the product complex of the gas-phase reaction CoCp2 + SiCl(OSiH3)3 → CoCpCl + Si(OSiH3)3(cyclo[CHCHCHCHCH]) (doublet; second reactant: a molecular model of a chloride; surface modeled: silica) was studied in ωB97M-V//ωB97X-D3(BJ) (remark: not checked against measurements), where its enthalpy change from the free reactants at 298 K equals 50.1 kJ/mol.
Within r2SCAN-D4//ωB97X-D3(BJ), the prereaction complex for gas-phase formation of Mo(CH3O)F4 and HF from MoF5 and CH3OH by protonolysis (doublet state) (remark: not checked against measurements) is found to have an enthalpy change from the free reactants at 298 K of -101.0 kJ/mol.
Within r2SCAN-D4//ωB97X-D3(BJ), an intermediate of the gas-phase ligand exchange NbH3Cp2 + AlH3 → NbH4Cp + AlH2Cp (singlet, with both the old and the new bonds) (remark: not checked against measurements) is found to have an enthalpy change from the free reactants at 298 K of -7.3 kJ/mol.
Within PW6B95-D3(BJ)//ωB97X-D3(BJ), the reactant complex of the gas-phase ligand exchange Ti(N(CH3)2)2Cl2 + Al(CH3)3 → Ti(N(CH3)2)2(CH3)Cl + Al(CH3)2Cl (singlet state) (remark: not checked against measurements) is found to have an enthalpy change from the free reactants at 298 K of -77.6 kJ/mol.
Within PW6B95-D3(BJ)//ωB97X-D3(BJ), the pre-reactive complex for gas-phase ligand exchange between Nb(CH3O)5 and Zn(C2H5)2 to form Nb(C2H5)(CH3O)4 and Zn(C2H5)(CH3O) (singlet state) (remark: not checked against measurements) is found to have an enthalpy change from the free reactants at 298 K of -46.8 kJ/mol.
the post-reactive complex in the gas-phase reaction of Pt(CH2CHCH2)2 with HBr to give Pt(CH2CHCH2)Br and CH3CHCH2 (singlet state) was studied in ωB97M-V//ωB97X-D3(BJ) (remark: not checked against measurements), where its enthalpy change from the free reactants at 298 K equals -135.9 kJ/mol.
Within ωB97M-V//ωB97X-D3(BJ), the prereaction complex for gas-phase formation of SiHI2NHN(CH3)2 and H2 from SiH2I2 and (CH3)2NNH2 by protonolysis (singlet state) (remark: not checked against measurements) is found to have an enthalpy change from the free reactants at 298 K of -32.2 kJ/mol.
Within ωB97M-V//ωB97X-D3(BJ), the RC for gas-phase oxidative addition of HF at Rh(Me-amd)(CO) (→ RhH(Me-amd)F(CO)) (singlet; Me-amd: N,N'-dimethylacetamidinate) (remark: not checked against measurements) is found to have an enthalpy change from the free reactants at 298 K of -41.1 kJ/mol.
the pre-reactive complex for gas-phase ligand exchange between AlH(CH3)Cl and AlH3 to form AlH2Cl and AlH2(CH3) (singlet state) was studied in ωB97M-V//ωB97X-D3(BJ) (remark: not checked against measurements), where its enthalpy change from the free reactants at 298 K equals -127.9 kJ/mol.